Computed values

Q: What does LDA give for Re(Si) (4-fold site) in benitoite-type BaO9Si4 (1 in every 8 substituted) (remark: doubtful: it includes the strain energy of another functional's geometry)?
A: The substitution energy is 6.8 eV.

Task: estimate the r²SCAN+SOC result for Si substituting for Ge in LaYGeSe in R3m (1 in 7) (remark: doubtful: it includes the strain energy of another functional's geometry).
Answer: substitution energy 0.5 eV

Task: estimate the optB88-vdW result for Li(Pd) in BPd2 in Pnnm (1 in every 16 substituted) (remark: doubtful: it includes the strain energy of another functional's geometry).
Answer: substitution energy 0.2 eV

Q: What does r²SCAN+D3(BJ) give for Ge(Mo) in 2H-MoSe2 (1 in every 8 substituted)?
A: The substitution energy is 4.6 eV.

Q: What does r²SCAN+rVV10 give for Pt substituting for Au (14-fold site) in CaY2Au3 in P4/mmm (1 in 12)?
A: The substitution energy is -0.6 eV.

Q: What does PET-OMat-S (machine-learned potential) give for Au(Ge) in Cu2GeS3 in Imm2 (1 in every 5 substituted)?
A: The substitution energy is 1.3 eV.

Q: What does r²SCAN+rVV10 give for P(Te) (site 2 of 5) in Ge7Se3SnTe5 in Pm (1 in every 10 substituted) (remark: doubtful: it includes the strain energy of another functional's geometry)?
A: The substitution energy is 0.5 eV.

Q: What does HSE06 give for S(O) (site 2 of 2) in BaNaO6Ta2 in C2/m (1 in every 18 substituted)?
A: The substitution energy is 3.8 eV.

Task: estimate the PBEsol result for Ag(Cu) in stannite Cu2HgSe4Sn in I-42m (1 in every 8 substituted).
Answer: substitution energy 0.2 eV

Task: estimate the PBEsol result for Hf(Ti) in AlAuMoTi in Pmmm (1 in every 8 substituted).
Answer: substitution energy 0.3 eV

Task: estimate the r2SCAN result for Hg substituting for Zn in ZnAs2 in P43212 (1 in 16).
Answer: substitution energy 0.9 eV

Q: What does PBEsol give for S(O) (site 1 of 3) in Al3Ga2O8 in C2/m (1 in every 16 substituted)?
A: The substitution energy is 4.4 eV.

Q: What does MACE-MPA-0 (machine-learned potential) give for Br(Te) in B3 BeTe (1 in every 27 substituted)?
A: The substitution energy is 0.5 eV.

Q: What does LDA give for Y substituting for Lu in Sr2LuBiO6 in P21/c (1 in 4) (remark: doubtful: it includes the strain energy of another functional's geometry)?
A: The substitution energy is 0.0 eV.

Task: estimate the HSE06 result for Ni(Co) in BaCoGa6 in P4/mmm (1 in every 4 substituted).
Answer: substitution energy -1.3 eV

Task: estimate the PBEsol result for Hf(Ta) (site 4 of 4) in C3Cr2Ta4 in P3m1 (1 in every 16 substituted).
Answer: substitution energy 0.2 eV